Simulation summary

## AlIn3Sc2N6 [Pm]
PBE0 results
computed maximum gap around the Fermi energy: 3.537 eV
computed ε(lowest unoccupied) − ε(highest occupied): 3.537 eV